formula & case & method & remark & defect level (-2/-3) above the valence band edge of monolayer WSe2 [eV] \\
\hline
Se vacancy with added H near the interface of amorphous HfO2 on monolayer WSe2 & 1.6 Å from interface 1, on the WSe2 monolayer side & HISS & one site in one model; one charge is only metastable; the same calculation in HSE06 missed its lab check & 2.38 \\